| Formula | Symmetry | Functional | Remark | Formation energy referenced to the C2/m phases of AlSCl and AlSeCl [meV atom⁻¹] |
|---|---|---|---|---|
| Al2SeSCl2 | P-1 | rMS-RPBEl | doubtful: it includes the strain energy of another functional's geometry | 0.262 |